According to PBEsol, ordered AlSb0.5P0.5 in Ima2 has an energy per atom referenced to the R3m atomic arrangement of -7.338 meV per atom.
At the r2SCAN level, ordered CdSe0.5Te0.5 in F-43m shows an energy per atom referenced to the R3m atomic arrangement of 0.104 meV per atom.
According to PBE+D3(BJ), GaB3SbAs3 in R3m (Cm atomic arrangement with 50% mixed pairs) (remark: doubtful: it includes the strain energy of another functional's geometry) has an energy per atom referenced to the R3m atomic arrangement of 0.003 meV per atom.
At the PBE+rVV10L level, In2PAs in F-43m (remark: doubtful: it includes the strain energy of another functional's geometry) shows an energy per atom referenced to the R3m atomic arrangement of -0.024 meV per atom.
According to WC, SnPbSTe in Cm (remark: doubtful: it includes the strain energy of another functional's geometry) has an energy per atom referenced to the R3m atomic arrangement of 0.452 meV per atom.
According to HSEsol, CuAu-ordered In0.5Ga0.5Sb in P-4m2 (remark: doubtful: it includes the strain energy of another functional's geometry) has an energy per atom referenced to the R3m atomic arrangement of -6.970 meV per atom.
At the GFN1-xTB (tight binding) level, ordered GaP0.5As0.5 in Ima2 shows an energy per atom referenced to the R3m atomic arrangement of -1.564 meV per atom.
According to PBE, ordered ZnS0.5Se0.5 in Ima2 has an energy per atom referenced to the R3m atomic arrangement of -1.364 meV per atom.
According to PBE, B2NP in Cm has an energy per atom referenced to the R3m atomic arrangement of -14.43 meV per atom.
According to MACE-MPA-0 (machine-learned potential), ordered Ga0.5Al0.5P in F-43m has an energy per atom referenced to the R3m atomic arrangement of -0.075 meV per atom.
According to MACE-MPA-0 (machine-learned potential), TaSSe in C2 (remark: doubtful: it includes the strain energy of another functional's geometry) has an energy per atom referenced to the R3m atomic arrangement of -3.679 meV per atom.
At the PBE level, SnZnN2 in Ima2 shows an energy per atom referenced to the R3m atomic arrangement of -46.02 meV per atom.
According to PBEsol, CuAu-ordered GaAlAs2 in P-4m2 has an energy per atom referenced to the R3m atomic arrangement of 0.805 meV per atom.
At the PBE level, Al2NP in R3m (Pm atomic arrangement with 50% mixed pairs) (remark: doubtful: it includes the strain energy of another functional's geometry) shows an energy per atom referenced to the R3m atomic arrangement of 0.003 meV per atom.
At the MACE-MPA-0 (machine-learned potential) level, SnCs4TeS3 in Cm (Cm atomic arrangement with 50% mixed pairs) shows an energy per atom referenced to the R3m atomic arrangement of -1.007 meV per atom.
At the PBE level, Sc4Y3N7 in R-3m (R-3m atomic arrangement with 14% mixed pairs) (remark: doubtful: it includes the strain energy of another functional's geometry) shows an energy per atom referenced to the R3m atomic arrangement of 1.448 meV per atom.